Simulation summary

Crystal; Symmetry; System; Theory; Result
ordered Zr0.5Ti0.5Se2; -; isolated sheet, -0.8% biaxial strain in its plane; GFN1-xTB (tight binding); "strain energy 0.828 meV/atom; mean in-plane 2D stress (positive = tensile) -0.362 N/m"
ZnHgOsTa; No. 99; at 8 GPa; WC; "density of states within about 0.2 eV of the Fermi energy 0.506 states/eV per atom; Fermi velocity averaged over the Fermi surface 4.497 10⁵ m/s"